Calculated properties

crystal; space group; theory; remark; electron effective mass [m₀]
BaHfS3; R-3c; r²SCAN+D3(BJ)-ATM; -; 0.33
rhombohedral MgCd₃S₂Se₂; R3m, rhombohedral; PBEsol; -; 0.11
trigonal BGa₃Al₄N₈; P3m1, trigonal; r2SCAN; -; 0.28
cubic Sn₆SiO₈; F4̄3m, cubic; rVV10; -; 0.46
Li2ZnSnSeTe3; Cm; HISS; -; 0.25
Au2ZnSiS4; I-4; PBEsol; -; 0.11
trigonal ZnGa₂GeO₆; P3̄m1, trigonal; HSE06+D3(BJ); -; 0.36
tetragonal Al₂GeS; I4̄2d, tetragonal; HISS; -; 0.31
tetragonal La₂Zn₂AsSbO₂; P4mm, tetragonal; GAM; -; 0.31
trigonal NaFeO₆I; P312, trigonal; LDA+U; -; 2.11
monoclinic ordered AlP₀.₄As₀.₆; C2, monoclinic; r2SCAN; doubtful; 0.32
rhombohedral CdMn₂TiO₆; R3, rhombohedral; PBEsol; -; 4.18
orthorhombic Li₂GeSSe₂; Imm2, orthorhombic; PBEsol; doubtful: the gap is so narrow that the bands may be inverted; 0.37
cubic Ag₃NbS₄; P4̄3m, cubic; vdW-DF; -; 1.41
orthorhombic ordered Ba₀.₇₅Ca₀.₂₅S; Cmmm, orthorhombic; MS0; doubtful; 0.47
monoclinic Ba₂HgAsSb; P2₁/m, monoclinic; TASK; -; 0.25